DFT results

rhombohedral InZrSe3 (space group R-3) | r2SCAN, without spin-orbit coupling, at 300 K | density-of-states mass of the electrons 2.91 mₑ | density-of-states mass of the holes 2.62 mₑ
orthorhombic Na2SeO4 (space group Cmcm) | a calculation of effective masses (r2SCAN on HSE06's structure, without spin-orbit coupling) | density-of-states mass of the electrons 0.54 mₑ | density-of-states mass of the holes 4.06 mₑ | mean hole mass 4.06 mₑ | electrons' least distance to the next band, among the states near their edge 1.66 eV | electron mass in the lightest direction 0.51 mₑ | electron mass in the heaviest direction 0.58 mₑ
monoclinic SnP2O7 (space group P2_1/c) | a calculation of effective masses (r2SCAN on HSE06's structure, without spin-orbit coupling) | density-of-states mass of the electrons 0.70 mₑ | density-of-states mass of the holes 8.66 mₑ | mean hole mass 8.40 mₑ | electrons' least distance to the next band, among the states near their edge 0.42 eV | electron mass in the lightest direction 0.68 mₑ | electron mass in the heaviest direction 0.74 mₑ
tetragonal LiGa2SbTe2 (space group I-4m2) | r2SCAN+rVV10, without spin-orbit coupling, at 300 K | density-of-states mass of the electrons 0.11 mₑ | density-of-states mass of the holes 1.31 mₑ
TlTa3O8F2 (space group Cmmm) | a calculation of effective masses (r2SCAN on HSE06's structure, without spin-orbit coupling) | density-of-states mass of the electrons 0.28 mₑ | density-of-states mass of the holes 5.75 mₑ | mean hole mass 3.03 mₑ | electrons' least distance to the next band, among the states near their edge 1.50 eV | electron mass in the lightest direction 0.15 mₑ | electron mass in the heaviest direction 0.42 mₑ
tetragonal K4TeO5 (space group I4) | r2SCAN | density-of-states mass of the electrons 0.61 mₑ | density-of-states mass of the holes 28.59 mₑ | electrons' least distance to the next band, among the states near their edge 3.46 eV | electron mass in the lightest direction 0.61 mₑ | electron mass in the heaviest direction 0.66 mₑ | distance from the electrons' edge to the other spin's 0.00 eV
monoclinic Ag2ZnSiO4 (space group Pc) | r2SCAN | density-of-states mass of the electrons 0.35 mₑ | density-of-states mass of the holes 12.73 mₑ | electrons' least distance to the next band, among the states near their edge 3.27 eV | electron mass in the lightest direction 0.31 mₑ | electron mass in the heaviest direction 0.42 mₑ | distance from the electrons' edge to the other spin's 0.00 eV
cubic ZnV4S8 (space group F-43m) | r2SCAN | density-of-states mass of the electrons 0.72 mₑ | density-of-states mass of the holes 12.02 mₑ | electrons' least distance to the next band, among the states near their edge 0.00 eV | electron mass in the lightest direction 0.77 mₑ | electron mass in the heaviest direction 0.77 mₑ | distance from the electrons' edge to the other spin's 0.19 eV
orthorhombic Sr2OBr2 (space group Ibam) | r2SCAN | density-of-states mass of the electrons 0.36 mₑ | density-of-states mass of the holes 6.99 mₑ | electrons' least distance to the next band, among the states near their edge 1.43 eV | electron mass in the lightest direction 0.32 mₑ | electron mass in the heaviest direction 0.40 mₑ | distance from the electrons' edge to the other spin's 0.00 eV
monoclinic Li5SbO5 (space group C2/m) | r2SCAN | density-of-states mass of the electrons 0.52 mₑ | density-of-states mass of the holes 4.70 mₑ | electrons' least distance to the next band, among the states near their edge 2.10 eV | electron mass in the lightest direction 0.46 mₑ | electron mass in the heaviest direction 0.63 mₑ | distance from the electrons' edge to the other spin's 0.00 eV
PtAsP (space group P213) | r2SCAN+rVV10, without spin-orbit coupling, at 300 K | density-of-states mass of the electrons 0.67 mₑ | density-of-states mass of the holes 1.32 mₑ
monoclinic GeSiAs2 (space group P2/m) | r2SCAN, without spin-orbit coupling, at 300 K | density-of-states mass of the electrons 0.76 mₑ | density-of-states mass of the holes 0.51 mₑ